Computed values

When a Zn atom (bonded to 4 O at 1.94 to 2.07 Å) in amorphous 1:3:2 indium-gallium-zinc oxide (quenched, defect-free, sample ID 1) is calculated with LAK on r2SCAN geometries (remark: such values missed their lab check; a learned potential made the glass), the QCC C_Q for Zn-67 is 23.3 MHz.

When the reaction Ti(CH3)Cl3(g) + 4 Si2Cl6(g) + 2 H2(g) → TiSi2(s) + 6 SiCl4(g) + CH4(g) + 3 HCl(g) is calculated with RPBE//rev-vdW-DF2 (remark: this method missed its lab check, putting depositions too far uphill), the ΔE$_{elec}$ of reaction is 0.80 eV, the thermodynamic driving force as ΔG of reaction at 200 °C, each gas at 1 bar is -0.71 eV, the thermodynamic driving force as ΔG of reaction at 300 °C, each gas at 1 bar is -1.01 eV and the thermodynamic driving force as ΔG of reaction at 400 °C, each gas at 1 bar is -1.30 eV.

When the gas-phase dissociative electron attachment e⁻ + WCp(CO)(NO) → WCp(CO) + NO⁻ is calculated with PBE0-D3(BJ)//ωB97X-D3(BJ) (remark: not checked against measurements; the double hybrid and the other functionals disagree; a ground state's spin is unsure), the thermochemical onset at 0 K is 3.74 eV.

When ZrO$_{2}$:(Al,F) in the polar Pca2₁ phase, 12.5% cation-site Al and 6.25% anion-site F (zero stress, single Zr$_{28}$Al$_{4}$O$_{60}$F$_{4}$ SQS, single domain, axis 1 ∥ long axis, axis 3 ∥ P (fluorite reference)) is calculated with r2SCAN+rVV10 (remark: not checked against measurements; the polar phase is strongly distorted; a more distorted form of the stress-free polar phase is lower), the effective d33,f of a film clamped by its substrate, along c is -6.86 pm/V.

When the aqueous reaction of HF plus H$_{3}$O⁺ with B(OH)$_{2}$-OSi(OH)$_{3}$ (a cluster representing borosilicate glass) that breaks the B-O bond (reactants plus 3 explicit H2O, preformed etchant complex conc. 1 M, associative mechanism) is calculated with DLPNO-CCSD(T)/CBS//B3LYP-D4 plus ωB97M-V/SMD solvation (remark: this method missed its lab check), the Δ‡G at 25 °C (greatest increase from the reactants or any preceding local minimum) is 54.0 kJ mol⁻¹ and the common logarithm of the transition-state theory (TST) rate per bond per second with 1 molar pre-associated etchant at 25 °C is 3.3.

When wurtzite GaN with Zn on 8.33% of the cation sites and Si on 8.33% of the cation sites (stress-free, one quasi-random Ga40Zn4Si4N48 cell, lowest unconstrained path found for polarization reversal in 48 formula units) is calculated with GGA-PBEsol (remark: not checked against measurements), the energy barrier for polarization reversal is 102.0 meV per formula unit.

We ran r2SCAN+rVV10 on aniline adsorbed on OH-covered Cu$_{2}$O(100) (5.6 bridging OH per nm²), a model for native Cu oxide (cell footprint 1.43 nm²) and found that its Δμ per cell on adsorption (positive for positive end outward) is 0.16 e Å, its zero-point correction to the adsorption energy, ΔE$_{ZPE}$ is 0.05 eV and its entropy of adsorption in the harmonic approximation at 250 °C and 1 bar is -177 J/(mol K).

When AlMe2Cl adsorbed on GaAs(100)-(2×2), ending in As-S pairs (molecular adsorption, coverage 0.78 nm⁻²) is calculated with RPBE-D3//r2SCAN+rVV10 (remark: not checked against measurements; counts from the monomer, though the vapour can be largely dimers), the adsorption energy, negative when adsorption is favourable is -1.16 eV.